* MgTi<sub>2</sub>B<sub>6</sub> (P6/mmm, #191): r2SCAN E<sub>form</sub> -0.76 eV atom⁻¹
* In<sub>4</sub>Se<sub>5</sub>S<sub>3</sub> (Cm, #8), Cm-type order, 33% pairs of dissimilar atoms: LDA (remark: doubtful: it includes the strain energy of another functional's geometry) E<sub>form</sub> -0.44 eV atom⁻¹
* CrAg<sub>3</sub> (Pm-3m, #221): HSE06 (remark: doubtful: it includes the strain energy of another functional's geometry) E<sub>form</sub> 0.07 eV atom⁻¹
* Zr<sub>2</sub>Br<sub>5</sub>Cl (Amm2, #38): rVV10 E<sub>form</sub> -1.71 eV atom⁻¹
* MoS<sub>2</sub> (R-3m, #166): HSE06+D3(BJ) E<sub>form</sub> -0.74 eV atom⁻¹ [experiment: MoS2 (P63/mmc): formation enthalpy -0.951 eV/atom (298 K)]
* Ta<sub>8</sub>Ru<sub>3</sub>Cd (P4/mmm, #123): MACE-MPA-0 (machine-learned potential) E<sub>form</sub> -0.14 eV atom⁻¹
* Mg<sub>2</sub>Cd<sub>2</sub>S<sub>3</sub>Se (C2, #5): PET-OMat-S (machine-learned potential) E<sub>form</sub> -1.00 eV atom⁻¹
* Cu4TeSe5 (I4/m): BEEF-vdW E<sub>form</sub> 0.02 eV atom⁻¹
* Fe<sub>13</sub>Ni (Amm2, #38): PBEsol (remark: doubtful) E<sub>form</sub> -0.01 eV atom⁻¹
* PtRuNiSi₃ (Pm): TM (remark: doubtful: it includes the strain energy of another functional's geometry) E<sub>form</sub> -0.63 eV atom⁻¹
* Ti3C (Pnma): r²SCAN+rVV10 E<sub>form</sub> -0.49 eV atom⁻¹
* W<sub>2</sub>MoRh (R-3m, #166): BEEF-vdW (remark: doubtful: it includes the strain energy of another functional's geometry) E<sub>form</sub> 0.23 eV atom⁻¹
* Lu<sub>3</sub>NbO<sub>7</sub> (Pnma, #62): HSE06 E<sub>form</sub> -3.42 eV atom⁻¹
* Hf<sub>4</sub>Ag<sub>3</sub>PdCu<sub>4</sub> (Cmmm, #65): rev-vdW-DF2 (remark: doubtful: it includes the strain energy of another functional's geometry) E<sub>form</sub> -0.19 eV atom⁻¹
* WMoNi<sub>2</sub> (P4/mmm, #123): rMS-RPBEl E<sub>form</sub> 0.06 eV atom⁻¹
* Ba<sub>2</sub>OsN<sub>2</sub> (I4/mmm, #139): TM E<sub>form</sub> -0.43 eV atom⁻¹
* C12H8AgN5S3 (C2): r2SCAN (remark: doubtful: it includes the strain energy of another functional's geometry) E<sub>form</sub> 0.14 eV atom⁻¹
* Mg<sub>4</sub>Pd<sub>2</sub>GaAl (P-6m2, #187): mBEEF (remark: doubtful: it includes the strain energy of another functional's geometry) E<sub>form</sub> -0.59 eV atom⁻¹
* Pt<sub>5</sub>Co<sub>2</sub>SiGe<sub>3</sub> (P3m1, #156): LDA (remark: doubtful: it includes the strain energy of another functional's geometry) E<sub>form</sub> -0.26 eV atom⁻¹
* HfZr5N5 (C2/m): MS-B86bl (remark: doubtful: it includes the strain energy of another functional's geometry) E<sub>form</sub> -1.56 eV atom⁻¹
* Li2BrI (P4/mmm): r2SCAN E<sub>form</sub> -1.65 eV atom⁻¹
* PtV<sub>2</sub>Te<sub>6</sub> (C2/m, #12): r²SCAN+D3(BJ) E<sub>form</sub> -0.38 eV atom⁻¹
* TiPSe (Immm): MS0 (remark: doubtful: it includes the strain energy of another functional's geometry) E<sub>form</sub> -0.98 eV atom⁻¹
* NbCo2B4 (Immm): TM E<sub>form</sub> -0.61 eV atom⁻¹